Computed values

rhombohedral CaMnO(SeO₃) (R3̄); r²SCAN+U; density 3.70 g/cm³; energy above competing phases 85 meV/atom
rhombohedral Mg₃Ga₂O₄ (R3̄m); r2SCAN; density 4.26 g/cm³; energy above competing phases 188 meV/atom; cohesive energy 4.66 eV/atom; states at Fermi level 0.12 per eV per atom